{"formula": "gas-phase reaction ZnHEt → ZnH + Et", "xc": "r²SCAN-D4//PBE0-D3(BJ)", "remark": "the same calculation in ωB97M-V missed its lab check", "bond dissociation enthalpy (BDE) at 298 K [kJ/mol]": 257.8}
{"formula": "gas-phase reaction HfH(OMe)3 → HfH(OMe)2 + OMe", "xc": "r²SCAN-D4//PBE0-D3(BJ)", "remark": "not checked against measurements", "bond dissociation enthalpy (BDE) at 298 K [kJ/mol]": 494.5}
{"formula": "gas-phase reaction Mg(MeCp)2 → Mg(MeCp) + MeCp", "xc": "ωB97M(2)//PBE0-D3(BJ)", "remark": "not checked against measurements", "bond dissociation enthalpy (BDE) at 298 K [kJ/mol]": 323.6}
{"formula": "gas-phase reaction ScCp3 → ScCp2 + Cp", "xc": "CCSD(T)//PBE0-D3(BJ)", "remark": "not checked against measurements", "bond dissociation enthalpy (BDE) at 298 K [kJ/mol]": 316.9}
{"formula": "gas-phase reaction GaMe2(OH) → GaMe2 + OH", "xc": "ωB97M(2)//PBE0-D3(BJ)", "remark": "not checked against measurements", "bond dissociation enthalpy (BDE) at 298 K [kJ/mol]": 462.2}
{"formula": "gas-phase reaction SnCl2(SMe2) → SnCl2 + Me2S", "xc": "ωB97M-V//PBE0-D3(BJ)", "remark": "not checked against measurements", "bond dissociation enthalpy (BDE) at 298 K [kJ/mol]": 81.0, "Gibbs energy change on reaction at 298 K and 1 bar [kJ/mol]": 36, "Gibbs energy change on reaction at 500 K and 1 bar [kJ/mol]": 3, "Gibbs energy change on reaction at 700 K and 1 bar [kJ/mol]": -28}
{"formula": "gas-phase reaction TaF5(PH3) → TaF5 + PH3", "xc": "CCSD(T)//PBE0-D3(BJ)", "remark": "not checked against measurements", "bond dissociation enthalpy (BDE) at 298 K [kJ/mol]": 56.9}
{"formula": "gas-phase reaction WOCl4 → WCl4 + O", "xc": "ωB97M(2)//PBE0-D3(BJ)", "remark": "not checked against measurements", "bond dissociation enthalpy (BDE) at 298 K [kJ/mol]": 608.0}
{"formula": "gas-phase reaction SiH2(NH3) → SiH2 + NH3", "xc": "r²SCAN-D4//PBE0-D3(BJ)", "remark": "not checked against measurements", "bond dissociation enthalpy (BDE) at 298 K [kJ/mol]": 122.3}
{"formula": "gas-phase reaction S(OH)2 → S(OH) + OH", "xc": "ωB97M-V//PBE0-D3(BJ)", "remark": "not checked against measurements", "bond dissociation enthalpy (BDE) at 298 K [kJ/mol]": 312.8, "Gibbs energy change on reaction at 298 K and 1 bar [kJ/mol]": 267, "Gibbs energy change on reaction at 500 K and 1 bar [kJ/mol]": 235, "Gibbs energy change on reaction at 700 K and 1 bar [kJ/mol]": 204}
{"formula": "gas-phase reaction InMe2(NEtMe) → InMe(NEtMe) + Me", "xc": "CCSD(T)//PBE0-D3(BJ)", "remark": "not checked against measurements", "bond dissociation enthalpy (BDE) at 298 K [kJ/mol]": 266.0}
{"formula": "the gas-phase reaction SnI3 → SnI2 + I", "xc": "r²SCAN-D4//PBE0-D3(BJ)", "bond dissociation enthalpy (BDE) at 298 K [kJ/mol]": 114.9}
{"formula": "the gas-phase reaction ZrCl(OH)3 → Zr(OH)3 + Cl", "xc": "ωB97M(2)//PBE0-D3(BJ)", "remark": "not checked against measurements", "bond dissociation enthalpy (BDE) at 298 K [kJ/mol]": 493.6}
{"formula": "gas-phase reaction SeHEt → SeH + Et", "xc": "ωB97M(2)//PBE0-D3(BJ)", "bond dissociation enthalpy (BDE) at 298 K [kJ/mol]": 267.0}
{"formula": "gas-phase reaction AlBr3(NH3) → AlBr3 + NH3", "xc": "ωB97M-V//PBE0-D3(BJ)", "remark": "this method missed its lab check", "bond dissociation enthalpy (BDE) at 298 K [kJ/mol]": 150.5, "Gibbs energy change on reaction at 298 K and 1 bar [kJ/mol]": 109, "Gibbs energy change on reaction at 500 K and 1 bar [kJ/mol]": 80, "Gibbs energy change on reaction at 700 K and 1 bar [kJ/mol]": 51}
{"formula": "the gas-phase reaction Y(tBu)Cl2 → YCl2 + tBu", "xc": "PBE0-D3(BJ)", "remark": "not checked against measurements", "bond dissociation enthalpy (BDE) at 298 K [kJ/mol]": 232.0, "reaction entropy at a temperature of 298 K and a pressure of 1 bar [J/(mol K)]": 177}